Calculated properties

With rev-vdW-DF2, we obtain for the band of the bend of OH bonded to Hf and Si (one mode per cell) at the reacting site before the step O-HfCl3* + O → O-HfOCl2* + Cl (earlier: HfCl4 binds at O-H and loses Cl as HCl) on (101) surface of α-cristobalite SiO2 with 4.9 Q³ silanols/nm² (1.6 nm² cell) (remark: such values missed their lab check in r2SCAN+rVV10) an ω_harm of 1124 cm-1.
Calculations on the band of the bend of OH bonded to three Mo (the higher in wavenumber of 2 such; one mode per cell) at the reacting site after the step H2O → OH* + H* (H2O dissociates at a bond to H) on clean Mo(110) (1.1 nm² cell) with DFT (PBEsol) (remark: such values missed their lab check in r2SCAN+rVV10; the product may have lower forms) yield an ω_harm of 589 cm-1.
Calculations on the band of the scissor of NH2 bonded to two Hf (2 modes per cell) at the reacting site before the step N-H* + MoO2Cl2 → N-MoO2Cl* + HCl on amine-functionalized monoclinic HfO2(001) (3.8 bridging NH2 per nm², 3.8 bridging OH per nm²) (1.1 nm² cell) with rev-vdW-DF2 (remark: such values missed their lab check in r2SCAN+rVV10) yield a harmonic freq. (intensity-weighted avg.) of 1519 cm-1.
Calculations on a gain peak (mostly the antisymmetric deformation of CH3 bonded to N; the lower in wavenumber of 2 such) in the infrared difference spectrum (after less before, reacting groups only, field normal to the surface, 20 cm-1 line width) of the step SiMe3(NMe2) → SiMe3* + NMe2* on bare (0001)-oriented β-Si3N4 surface (1.5 nm² cell) with r²SCAN+rVV10 (remark: such values missed their lab check in r2SCAN+rVV10; the product may have lower forms) yield an ω_harm of 1463 cm-1.
With HSE06 at r²SCAN's lattice, we obtain for Si on Hf's site next to Si on Hf's site in HfSiO4 in I41/amd (charge +2, C1 symmetry, local vibrational mode: the highest of 4 found about its light atoms, in a phonon gap) (remark: its lab check passed, but had no case like this; further local modes may be missing) a harmonic vibrational wavenumber of 760 cm-1.
Calculations on the band of the skeletal bend at C bonded to O, two Ru and W (mixed with the skeletal bend at C bonded to O and W; skeletal bend at W bonded to five C and four Ru; the highest in wavenumber of 3 such; one mode per cell) at the reacting site after the step W(CO)6 → W(CO)5* + CO* on bare Ru(0001) (1.0 nm² cell) with DFT (PBEsol) (remark: such values missed their lab check in r2SCAN+rVV10; the product may have lower forms) yield an ω_harm of 517 cm-1.
With HSE06 at r²SCAN's lattice, we obtain for the lanthanum–carbon complex (La_Al–C_Al) in α-Al2O3 (charge -1, C1 symmetry, local vibrational mode: the 2nd highest of 2, an asymmetric O-C-O stretch) (remark: its lab check passed, but had no case like this) a harmonic vibrational wavenumber of 1107 cm-1.
Calculations on C on P's site next to P on In's site in zinc-blende InP in F-43m (charge -1, C3v symmetry, local vibrational mode: the 3rd highest of 6, 2-fold degenerate, in a phonon gap) with PBEsol at r²SCAN's lattice (remark: its lab check passed, but had no case like this) yield a harmonic vibrational frequency (64-site supercell, single k-point) of 241 cm-1.